{"compound": "FeV3(PO4)6", "space_group": "R3", "method": "r²SCAN+U", "Js [T]": 0.14}